PBEsol gives antiperovskite Co3SnC [Pm-3m] (spins ferromagnetic) a V/N of 11.0 Å3/atom.